rev-vdW-DF2//r2SCAN+rVV10 predicts that initially clean Ir(100) after adsorption of 10.2 H atoms per nm² (1.18 nm² cell) (remark: r2SCAN+rVV10 missed its lab check on level shifts) has a surface work function of 5.69 eV and a work-function difference, modified minus unmodified surface of -0.12 eV. rev-vdW-DF2 gives an adlayer of PhEt on Mo(111) (1.2 nm² cell, PhEt: ethylbenzene) an eΦ at an adsorbate coverage of 3.3 per nm² of 2.96 eV and a mean atoms-in-molecules (Bader) net charge per adsorbate at 3.3 per square nanometre of -0.76 e. r2SCAN+rVV10 gives Au lattice-matched in-plane to an V(100) substrate (1 monolayer) (remark: the slab's magnetism may be an artefact) a surface work function of 4.74 eV, a shortest distance between the first layer and substrate V atoms of 2.71 Å, an average Bader charge of the first-layer atoms of -0.61 e, a magnitude of the Hirshfeld spin population N↑ − N↓ per atom in the top layer of 0.10 μ_B and a d-band center of the top layer relative to the Fermi level of -4.40 eV. rev-vdW-DF2 predicts that I/Pt(111) adlayer system with atomic I (1.29 nm² cell) has an eΦ at an adsorbate coverage of 0.8 per nm² of 5.51 eV, a mean atoms-in-molecules (Bader) net charge per adsorbate at 0.8 per square nanometre of 0.18 e, an eΦ at an adsorbate coverage of 1.6 per nm² of 5.19 eV, a mean atoms-in-molecules (Bader) net charge per adsorbate at 1.6 per square nanometre of 0.14 e, an eΦ at an adsorbate coverage of 2.3 per nm² of 4.95 eV and a mean atoms-in-molecules (Bader) net charge per adsorbate at 2.3 per square nanometre of 0.12 e.